monoclinic Sc₅Y₂N₇ (C2/m) / r²SCAN+rVV10 (remark: doubtful: it includes the strain energy of another functional's geometry) / formation enthalpy: -2.18 eV/atom